First-principles data

Within SCAN+rVV10, rhombohedral CdIrF6 [R-3] (remark: doubtful: it includes the strain energy of another functional's geometry) is found to have a formation energy per atom of -1.9 eV per atom.

Within DFT-HSE06, tetragonal BaMgZn [P4/nmm] (remark: doubtful: it includes the strain energy of another functional's geometry) is found to have a formation energy per atom of -0.1 eV per atom.

Within BEEF-vdW, monoclinic VSn3S5Se3 [Pm] (remark: doubtful: it relaxed to a cell whose proportions differ from the given one's by over 8%) is found to have a formation energy per atom of -0.5 eV per atom.

Within r²SCAN+rVV10, cubic Lu6Al2O [Fm-3m] is found to have a formation energy per atom of -0.9 eV per atom.

Within DFT (LDA), tetragonal Y2SbSe [P4/mmm] is found to have a formation energy per atom of -1.6 eV per atom.

ZrSn2S4Se2 [Cm] was studied in PET-OMat-S+D3(BJ) (machine-learned potential), where its formation energy per atom equals -0.8 eV per atom.

Within DFT (LDA), monoclinic BiSb3S4Se2 [Cm] (remark: doubtful: it includes the strain energy of another functional's geometry) is found to have a formation energy per atom of -0.3 eV per atom.

Within DFT-HSE06, monoclinic Ga3AlN3As [Cm] (remark: doubtful: it includes the strain energy of another functional's geometry) is found to have a formation energy per atom of -0.4 eV per atom.

Within WC, Ba2SrS3 [P-3m1] (remark: doubtful: it includes the strain energy of another functional's geometry) is found to have a formation energy per atom of -2.1 eV per atom.

orthorhombic SrCaZnBiAs [Cmc2_1] was studied in PET-OMat-S (machine-learned potential), where its formation energy per atom equals -0.8 eV per atom.

monoclinic MoFe5 [C2/m] was studied in vdW-DF-cx (remark: doubtful: it includes the strain energy of another functional's geometry), where its formation energy per atom equals 0.0 eV per atom.

monoclinic KNa2TlCl4 [P2/m] was studied in SCAN (remark: doubtful: it includes the strain energy of another functional's geometry), where its formation energy per atom equals -1.9 eV per atom.

tetragonal BaNiZnAl2 [I4mm] was studied in PET-OMat-S (machine-learned potential), where its formation energy per atom equals -0.2 eV per atom.

trigonal In3BN2P2 [P3m1] was studied in DFT-PBEsol, where its formation energy per atom equals 0.0 eV per atom.

Within WC, tetragonal RbKCa2Sb2 [P4mm] (remark: doubtful: it includes the strain energy of another functional's geometry) is found to have a formation energy per atom of -0.8 eV per atom.

Within DFT-PBEsol, tetragonal MgSc3Pt2 [P4/mmm] is found to have a formation energy per atom of -0.8 eV per atom.

tetragonal CdSiN2 [I-42d] was studied in RPA@r²SCAN, where its formation energy per atom equals -0.7 eV per atom.

Within DFT-HSE06, rhombohedral CdAl4Sb4Te [R3m] is found to have a formation energy per atom of -0.3 eV per atom.

Within DFT-r2SCAN, hexagonal SrAlSn [P-6m2] is found to have a formation energy per atom of -0.5 eV per atom.

Within mBEEF, orthorhombic HfSiGe2O8 [Cmm2] (remark: doubtful: it includes the strain energy of another functional's geometry) is found to have a formation energy per atom of -2.5 eV per atom.

Cu2GaIn3 [P-4m2] was studied in DFT-r2SCAN, where its formation energy per atom equals -0.1 eV per atom.

Within DFT-r2SCAN, triclinic Cu2InAlOSe3 [P1] is found to have a formation energy per atom of -0.8 eV per atom.

MgHfPd2 [Fm-3m] was studied in AM05, where its formation energy per atom equals -0.7 eV per atom.

Within DFT-PBEsol, cubic Re6AlGe [Pm-3] is found to have a formation energy per atom of 0.3 eV per atom.

Within SG4, trigonal NbTi5C6 [P-3m1] is found to have a formation energy per atom of -0.9 eV per atom.

Within DFT-PBEsol, BaZrSb2O8 [P-3m1] is found to have a formation energy per atom of -2.0 eV per atom.

Pt4Si5Ge3 [P-43m] was studied in DFT-HSE06, where its formation energy per atom equals -0.4 eV per atom.

LaHTeS [Pm] was studied in MACE-MPA-0 (machine-learned potential), where its formation energy per atom equals -1.2 eV per atom.

CaPdH6 [R-3m] was studied in PBEsol+SOC, where its formation energy per atom equals -0.3 eV per atom.

Within rSCAN, BaPt4In [F-43m] (remark: doubtful: it includes the strain energy of another functional's geometry) is found to have a formation energy per atom of -0.6 eV per atom.

Within DFT (LDA), tetragonal K2Ba2BiSb [P-4m2] is found to have a formation energy per atom of -0.8 eV per atom.

rhombohedral In2Al5As4Bi3 [R3m] was studied in DFT-PBEsol, where its formation energy per atom equals -0.1 eV per atom.